Computed values

Ni(iPr-dad)2 adsorbed on Ni/Si-terminated NiSi(111) precovered with 3.9 CH3 per nm², 1.54 nm² cell, iPr-dad: 1,4-diisopropyl-1,4-diazabutadiene by rev-vdW-DF2 -> maximum C-C bond length within the adsorbate 1.53 angstrom, maximum Ni-N bond length within the adsorbate 1.89 angstrom, maximum C-N bond length within the adsorbate 1.47 angstrom
wolfram (Pm-3n), vacancy-mediated migration of bismuth, on W's site, paired with a vacancy of W by optB86b-vdW on r2SCAN geometries (remark: not checked against measurements) -> E_m along [010] 3.82 eV, upper bound on the migration barrier for three-dimensional diffusion 3.91 eV, peak energy of the highest impurity–vacancy exchange step, measured from the most strongly bound impurity–vacancy pair 2.71 eV, solute–vacancy binding energy (positive = attractive) 1.85 eV
gaseous TeBr2, name: tellurium dibromide by G0W0@ωB97X-D3(BJ)//ωB97X-D3(BJ) (remark: not checked against measurements) -> negative of the energy of occupied level 8 relative to vacuum, counted from the highest, degenerate levels grouped 24.3 eV, negative of the energy of occupied level 9 relative to vacuum, counted from the highest, degenerate levels grouped 25.1 eV
single Mn atom adsorbed at a close-packed step of Au(100) by transition-state theory on r2SCAN+rVV10 (remark: this method missed its lab check on barriers) -> rate constant k(25 °C) per path for descent of the step by hopping 0.00025 s⁻¹, rate constant k(100 °C) per path for descent of the step by hopping 0.47 s⁻¹, rate constant k(250 °C) per path for descent of the step by hopping 2500 s⁻¹, rate constant k(400 °C) per path for descent of the step by hopping 290000 s⁻¹
gas-phase ligand exchange Ti(N(CH3)2)3Cp + Si2H6 → TiH(N(CH3)2)2Cp + CH3N(CH3)SiH2SiH3 by PW6B95-D3(BJ)//ωB97X-D3(BJ) (remark: not checked against measurements) -> 298 K reaction enthalpy 34.7 kJ/mol
β-Si3N4(0001) with 6.0 NH2 and 6.0 NH per nm², C atom (in C8H20N3W; bonded to 3 H and C; one of 6 alike) of the adsorbed product of the step N-W(NtBu)2(NMe2)* + NH3 → N-W(NtBu)2(NH2)* + HNMe2 (earlier: W(NtBu)2(NMe2)2 binds at N-H and loses NMe2 as HNMe2), coverage 0.67 per nm² by r2SCAN on r2SCAN+rVV10 geometries (remark: the product may have lower forms) -> Bader charge on C in the ground state -0.02 e, atoms-in-molecules (AIM) charge on C with the core vacancy present and its charge counted -1.11 e, Bader electron gain ΔN of the adsorbate in response to core ionization (overestimates the transferred charge) 0.10, spread of the C 1s initial-state shifts across like atoms (highest minus lowest) 0.26 eV
amorphous Ga-Zn mixed oxide with a molar Ga-to-Zn ratio of 1:5, O atom (bonded to 1 Ga and 3 Zn; 2.43 Å from the defect) at an O vacancy holding one H (charge -1; as H on metal; the missing O was bonded to 1 Ga and 3 Zn; nearest metals Ga at 1.6 Å, Zn at 1.7 Å, Zn at 2.1 Å, Zn at 2.2 Å and Zn at 3.0 Å) by LAK on r2SCAN geometries (remark: such values missed their lab check; a learned potential made the glass; it may ionize in a larger cell; metals trap two of the electrons, and in HSE06 such forms are almost never as stable as charge +1) -> ¹⁷O quadrupole coupling constant (C_Q) -3.14 MHz
iridium monosilicide (Pnma), point defect Hf_Si by r2SCAN -> Bader charge on Hf 1.85 e, Hf site moment, m(Hf) 0 μ_B, relaxation volume ΔV_rel 9.4 Å^3, nearest Hf–Ir separation 2.56 angstrom, nearest Hf–Si separation 2.87 angstrom
added rhodium atom in amorphous SiO2 of normal density made by bond switching, charge +2, Fermi level at mid-gap, mean over cells' lowest sites by PBEsol on r2SCAN geometries (remark: not checked against measurements; the glass is a bond-switching model) -> solution energy with bulk rhodium as the reference state 6.49 eV, solution energy relative to a free Rh atom -0.19 eV
a rearranged form of bare C54-TiSi2(001), after adsorbing 11.5 S per nm², 1.57 nm² cell by r2SCAN+rVV10 (remark: a rebuilt layer, which a real surface needn't reach) -> ⟨q_Bader⟩ before modification, lifted surface Si bonded to 4 added S -0.55 e, ⟨q_Bader⟩ after modification, lifted surface Si bonded to 4 added S 2.68 e
amorphous InGaZnO_x (In/Ga/Zn molar ratio 1/4/1), Ga atom (bonded to 4 O; 3.99 Å from the defect) at an O vacancy (charge +2; the missing O was bonded to 2 Ga and 1 Zn; nearest metals Ga at 2.1 Å, Ga at 2.4 Å, Ga at 2.8 Å, Ga at 3.0 Å and Zn at 3.2 Å) by r2SCAN (remark: not checked against measurements; a learned potential made the glass; without the cell's charged background, about 0.2 eV higher per unit of positive charge; with the core hole its sign may differ) -> initial-state gallium 1s core-electron binding energy minus its mean value in the film without defects 0.23 eV, initial-state gallium 1s core-electron binding energy minus that of the same atom without the defect -0.21 eV
hydroxylated (101) face of α-cristobalite SiO2 with 4.9 OH nm⁻² present as single silanols, band of the O-H stretch of hydrogen-bonded OH bonded to Si (the higher in wavenumber of 2 such; one mode per cell) at the reacting site after the step Mg-O-H* + Hf(NMe2)4 → Mg-O-Hf(NMe2)3* + HNMe2 (earlier: MgCp2 binds at O-H and loses Cp as CpH, then H2O replaces the grafted group's Cp with OH, releasing CpH), 1.6 nm² cell by rev-vdW-DF2 (remark: such values missed their lab check in r2SCAN+rVV10; the product may have lower forms) -> harmonic wavenumber 3455 cm-1
a shorted capacitor of polar (Pca21) Hf0.5Zr0.5O2 (001) between HfN(001) electrodes, 8 cation planes thick, ordered alloy, rock-salt HfN strained to fit the film, abrupt single-domain model, polarization counted from cubic fluorite by r2SCAN+rVV10 (remark: this method missed its lab check; includes any change in the interface's bonding) -> Φ_n(P away from electrode) − Φ_n(P toward electrode) 0.99 eV, λ_eff of the electrode/film interface 0.103 angstrom
ordered In0.25Al0.75As (P-43m), point defect Cd_In, an ordered alloy, in the growth that favours it most, with chemical potentials relative to the elements of -0.23 eV for Cd and -0.68 eV for In by r2SCAN with HSE06 band edges (remark: not checked against measurements) -> formation energy in the 0 charge state with the Fermi level at the valence band maximum 1.04 eV, formation energy in the -1 charge state with the Fermi level at the valence band maximum 1.22 eV, defect formation enthalpy with the Fermi energy at midgap 0.15 eV
disilicon dinitride oxide (Cmc2_1), nearest-neighbor P_Si–C_N pair, charge -1, spin 1/2, about C1 symmetry by DD-PBE0 on HSE06 geometries (remark: this charge is never the stable one) -> N↑ − N↓ summed over all C atoms 0.02 electrons, N↑ − N↓ summed over all N atoms 0.28 electrons, N↑ − N↓ summed over all O atoms 0.18 electrons, N↑ − N↓ summed over all P atoms 0.46 electrons, N↑ − N↓ summed over all Si atoms 0.06 electrons
an interstitial O2 molecule in amorphous In-Ga-Zn oxide (In:Ga:Zn = 5:1:3) by HSE06 (remark: a learned potential made the glass; not checked against measurements, and a related check on crystals missed) -> standard deviation of the (0/-1) charge transition level across sites adjacent to voids 0.40 eV
hydroxylated monoclinic HfO2(-111), with 2.3 terminal OH and 2.3 bridging OH per nm², band of the rock of CH3 bonded to Al and Hf (mixed with the rock of CH3 bonded to Al; 2 modes per cell) at the reacting site after the step O-H* + AlMe3 → O-AlMe2* + CH4, 1.3 nm² cell by r2SCAN+rVV10 (remark: such values missed their lab check in r2SCAN+rVV10; the product may have lower forms) -> ν̃_harm of the band's lowest-wavenumber component 586 cm-1, position of the band's highest-lying mode in the harmonic approximation 606 cm-1
amorphous Ga-Zn mixed oxide with a molar Ga-to-Zn ratio of 2:1, O atom (bonded to 2 Ga and 1 Zn at 1.80 to 1.97 Å), defect-free, quenched sample 4 by r2SCAN with semicore states (remark: such values missed their lab check; a learned potential made the glass) -> ¹⁷O quadrupole coupling constant (C_Q) 5.24 MHz
ordered In0.5Al0.5P (P-4m2), point defect Mg_In by r2SCAN -> QTAIM charge of the Mg atom with the defect in the 0 charge state 1.61 e, QTAIM charge of the Mg atom with the defect in the -1 charge state 1.62 e
zinc-blende gallium(III) arsenide (F-43m), nearest-neighbor O_As–Ga_As pair, in its lowest form at each charge by r2SCAN -> lowest principal value of the elastic dipole tensor for q = -1, E_F = E_VBM (positive = expansive) -9.2 eV, intermediate principal value of the elastic dipole tensor (positive = expansive) for charge state -1, Fermi level at the VBM -7.9 eV, most positive principal value of the elastic dipole tensor for charge state -1, Fermi level pinned at the VBM (positive for an expansive defect) 1.0 eV
the reaction CH3CH* → CH3* + CH* on Al-terminated Ni2Al3(10-11) by harmonic transition-state theory on RPBE//rev-vdW-DF2 -> log10(k_f/s⁻¹) at 200 °C -3.7, log10(k_f/s⁻¹) at 300 °C -0.6, log10(k_f/s⁻¹) at 400 °C 1.5, log10(k_rev/s⁻¹) at 300 °C, per site at unit coverages -10.0
aqueous cleavage of the Si-O bond of Si(OH)-O at a corner of the cube Si8O12, whose other corners bear H (a cluster model of SiO2) by F⁻, 3 further explicit waters, etchant at 1 mol/L, associative path by B3LYP-D4/C-PCM (remark: this method missed its lab check) -> Gibbs free energy increase at 25 °C between the two points that define the ωB97M-V barrier 70.2 kJ/mol
a single V adatom on Si(111), with one F on each top Si atom by transition-state theory on PBEsol with r2SCAN+rVV10's prefactor (remark: the same calculation in r2SCAN+rVV10 missed its lab check on barriers; an idealized termination) -> rate constant k_hop(25 °C) per path, easiest direction 1.3e+10 s⁻¹, rate constant k_hop(100 °C) per path, easiest direction 4.1e+10 s⁻¹, rate constant k_hop(250 °C) per path, easiest direction 1.5e+11 s⁻¹
amorphous In-Ga-Zn oxide (In:Ga:Zn = 4:1:1), In atom (bonded to 5 O; 2.63 Å from the defect) at an O vacancy (charge +2; the missing O was bonded to 2 In and 1 Ga; nearest metals In at 2.5 Å, Ga at 2.6 Å, In at 2.6 Å, In at 3.2 Å and In at 3.5 Å) by HSE06 on r2SCAN geometries (remark: such values missed their lab check, which had only other elements; a learned potential made the glass) -> quadrupole coupling constant C_Q of ¹¹⁵In 228 MHz
diamond-cubic germanium, point defect C_i, charge +1, 1 unpaired electron by HSE06 (partly with r2SCAN force constants) + T-matrix (remark: not checked against measurements; leaves out scattering by the defect's spin or reorientation; rough, as its electronic state depends on the k-points) -> first (lowest) phonon-scattering resonance frequency, from phase shifts, whether sharp or broad 1.8 THz
amorphous In-Ga mixed oxide with a molar In-to-Ga ratio of 1:2, O atom (bonded to 2 In and 1 Ga; 3.40 Å from the defect) at an O vacancy (charge 0; the missing O was bonded to 2 In and 2 Ga; nearest metals In at 1.8 Å, Ga at 2.1 Å, Ga at 2.1 Å, In at 2.6 Å and Ga at 3.3 Å) by HSE06 on r2SCAN geometries (remark: such values missed their lab check; a learned potential made the glass) -> ¹⁷O quadrupole coupling constant (C_Q) 5.96 MHz
reaction Ir(MeCp)(cod)* → Ir(MeCp)* + cod* on Ir(211) precovered with 7.7 O per nm², 1.82 nm² cell, cod: 1,5-cyclooctadiene by RPBE//rev-vdW-DF2 (remark: an adsorbed state may be short-lived; DFT didn't follow the whole path) -> E_a from the adsorbed reactant 0.94 eV
clean Si(001)-2×1, with its top layer of As, reaction Ga (adatom) + As (top layer) → Ga (top layer) + As (adatom) (an adatom's exchange into the top layer), 2.36 nm² cell by r2SCAN+rVV10 (remark: not checked against measurements) -> E_a 1.56 eV, E_a,rev 1.21 eV
amorphous InGaZnO_x (In/Ga/Zn molar ratio 1/2/1), Ga atom (bonded to 4 O; 3.80 Å from the defect) at interstitial H (charge -1; as H on metal; nearest metals Ga at 1.7 Å, In at 2.1 Å, Zn at 3.5 Å, Ga at 3.6 Å and Ga at 3.8 Å) by r2SCAN (remark: not checked against measurements; a learned potential made the glass; usually not the lowest form at this charge; includes a lasting rearrangement of the glass; without the cell's charged background, about 0.2 eV higher per unit of positive charge; with the core hole its sign may differ) -> initial-state gallium 1s core-electron binding energy minus its mean value in the film without defects -0.17 eV, initial-state gallium 1s core-electron binding energy minus that of the same atom without the defect -0.02 eV
Na adatom on bare MgO(100) by transition-state theory on r2SCAN+rVV10 (remark: this method missed its lab check on barriers) -> rate constant k_hop(25 °C) per path, easiest direction 1.5e+10 s⁻¹, rate constant k_hop(100 °C) per path, easiest direction 4.9e+10 s⁻¹, rate constant k_hop(250 °C) per path, easiest direction 1.9e+11 s⁻¹
thermal atomic layer deposition of Ru on Ru(10-11) using CpRu(CO)2Et and HCOOH, doses: 10 Pa for 2 s then 100 Pa for 10 s, with 5 s purges by a mean-field microkinetic model on optB88-vdW//rev-vdW-DF2 (worse than guessing on published processes) (remark: this model missed its lab check; the model has no sink for the precursor's carbon, so any that stays limits growth; no sign that the precursor is stable) -> top of the ALD temperature window over a 50 to 400 °C sweep 400 °C
single Zr impurity on a subsurface Ni site 2.0 Å deep in ferromagnetic Ni(111) by RPBE on rescaled rev-vdW-DF2 geometries (remark: the same calculation in rev-vdW-DF2 missed its lab check on pure metals) -> substitution energy ΔE_sub (Zr source: solid Zr, Ni sink: bulk ferromagnetic Ni) -1.14 eV, segregation energy relative to the equivalent site 4.0 Å below the surface (negative if this site is favored) -0.33 eV